Computed values

With r²SCAN, we obtain for the (001) surface of LaScSi (space group I4/mmm) a work function of 2.3 eV.
With r²SCAN, we obtain for the (5-4-13) surface of V8Ga (space group R-3) a work function of 4.0 eV.
Calculations on the (31-2) surface of Co8Pt3 (space group C2/m) with r²SCAN yield a work function of 5.0 eV.
Calculations on the (10-10) surface plane of N1 Sc2 Sn1 (space group P63/mmc, hexagonal) with r²SCAN+rVV10 yield a work function of 3.4 eV.
Calculations on the (0001) surface plane of Al1 P1 Rb1 (space group P-3m1, trigonal) with r²SCAN yield a work function of 2.6 eV.
With r²SCAN, we obtain for the (110) surface plane of In1 Rh7 (space group Fm-3m, cubic) a work function of 4.6 eV.
With r²SCAN, we obtain for the (113) surface plane of Mn6 Pt1 Rh1 (space group P4/mmm, tetragonal) a work function of 4.4 eV.
Calculations on the (210) surface plane of Co1 Sn1 (space group P213, cubic) (spin polarization neglected) with PBEsol yield a work function of 4.4 eV.